Task: estimate the DFT (r2SCAN) result for SrNbNO2 [P4mm, tetragonal] ([100]–[001] shear strain: +4.5%) (remark: without LO-TO splitting).
Answer: highest-frequency Γ mode without LO–TO splitting 836 cm⁻¹

Task: estimate the DFT (PBEsol) result for Pd3Cu5 [Cmmm, orthorhombic] (+1.6% [001] uniaxial strain) (remark: without LO-TO splitting).
Answer: highest-frequency Γ mode without LO–TO splitting 250 cm⁻¹

Q: What does DFT (r2SCAN) give for Cs2Li3I5 [C2/m, monoclinic] (4 GPa) (remark: without LO-TO splitting)?
A: The highest-frequency Γ mode without LO–TO splitting is 372 cm⁻¹.

Task: estimate the DFT (r2SCAN) result for Pt3Ag2Cu [P-3m1, trigonal] (+2% [11-20] uniaxial strain) (remark: without LO-TO splitting).
Answer: highest-frequency Γ mode without LO–TO splitting 237 cm⁻¹

Q: What does DFT (PBEsol) give for Mg5S3Se2 [Cm, monoclinic] ((001)-plane biaxial strain: -1.2%) (remark: without LO-TO splitting)?
A: The highest-frequency Γ mode without LO–TO splitting is 366 cm⁻¹.

Q: What does DFT (PBEsol) give for PNO [P-4, tetragonal] (remark: without LO-TO splitting)?
A: The highest-frequency Γ mode without LO–TO splitting is 1257 cm⁻¹.

Task: estimate the DFT (LDA) result for CuAl2AsTe2 [I-4m2, tetragonal] (remark: without LO-TO splitting).
Answer: highest-frequency Γ mode without LO–TO splitting 373 cm⁻¹

Task: estimate the PET-OMAD-S (machine-learned potential) result for half-Heusler LiCdAs [F-43m] (remark: without LO-TO splitting).
Answer: highest-frequency Γ mode without LO–TO splitting 258 cm⁻¹

Task: estimate the hybrid DFT (HSE06) result for β-MoGe2 [I4/mmm] (+3% shear strain between [001] and [100]) (remark: without LO-TO splitting).
Answer: highest-frequency Γ mode without LO–TO splitting 280 cm⁻¹

Q: What does DFT (PBEsol) give for Ca8SnGeP2 [I4/mmm, tetragonal] (1 GPa) (remark: without LO-TO splitting)?
A: The highest-frequency Γ mode without LO–TO splitting is 228 cm⁻¹.

Task: estimate the DFT (r2SCAN) result for TiNi2Al [Fm-3m] (remark: without LO-TO splitting).
Answer: highest-frequency Γ mode without LO–TO splitting 331 cm⁻¹

Task: estimate the SevenNet-l3i5 (machine-learned potential) result for V4GaGe [P4/mmm, tetragonal] ((001)-plane biaxial strain: -2%) (remark: without LO-TO splitting).
Answer: highest-frequency Γ mode without LO–TO splitting 289 cm⁻¹

Q: What does PET-OMat-S (machine-learned potential) give for NbNi6Cd [P4/mmm, tetragonal] (remark: without LO-TO splitting)?
A: The highest-frequency Γ mode without LO–TO splitting is 260 cm⁻¹.

Task: estimate the hybrid DFT (HSE06) result for NbRh3Ga2 [P4/mmm, tetragonal] (remark: without LO-TO splitting).
Answer: highest-frequency Γ mode without LO–TO splitting 248 cm⁻¹

Task: estimate the PET-MAD-S 1.6 (machine-learned potential) result for YTiN2 [R-3m, rhombohedral] (remark: without LO-TO splitting).
Answer: highest-frequency Γ mode without LO–TO splitting 608 cm⁻¹

Task: estimate the PET-MAD-S 1.6 (machine-learned potential) result for Ca2PH [P-3m1, trigonal] (remark: without LO-TO splitting).
Answer: highest-frequency Γ mode without LO–TO splitting 623 cm⁻¹

Task: estimate the hybrid DFT (HSE06) result for CrMo3Ru2 [R-3m, rhombohedral] (remark: without LO-TO splitting).
Answer: highest-frequency Γ mode without LO–TO splitting 397 cm⁻¹

Q: What does DFT (r2SCAN) give for orthorhombic VIr (-1.2% [010] uniaxial strain) (remark: without LO-TO splitting)?
A: The highest-frequency Γ mode without LO–TO splitting is 344 cm⁻¹.

Q: What does DFT (r2SCAN) give for CaSbAsO6 [P312, trigonal] (remark: without LO-TO splitting)?
A: The highest-frequency Γ mode without LO–TO splitting is 709 cm⁻¹.

Task: estimate the HSE03 result for SrPt2SiAl [I-4m2] (remark: without LO-TO splitting).
Answer: highest-frequency Γ mode without LO–TO splitting 306 cm⁻¹

Q: What does DFT (PBEsol) give for Y5Mg [P-6m2, hexagonal] (remark: without LO-TO splitting)?
A: The highest-frequency Γ mode without LO–TO splitting is 198 cm⁻¹.

Q: What does MACE-MPA-0 (machine-learned potential) give for K2GeClBr3 [Immm, orthorhombic] (in the Rb2GeClBr3 lattice) (remark: without LO-TO splitting)?
A: The highest-frequency Γ mode without LO–TO splitting is 118 cm⁻¹.

Task: estimate the DFT (PBEsol) result for Y5SbP4 [Immm, orthorhombic] ([010]–[001] shear strain: +2.25%) (remark: without LO-TO splitting).
Answer: highest-frequency Γ mode without LO–TO splitting 302 cm⁻¹

Task: estimate the DFT (PBEsol) result for Cd3Zn3S2Te4 [P3m1, trigonal] ([1-100]–[0001] shear strain: +3.38%) (remark: without LO-TO splitting).
Answer: highest-frequency Γ mode without LO–TO splitting 307 cm⁻¹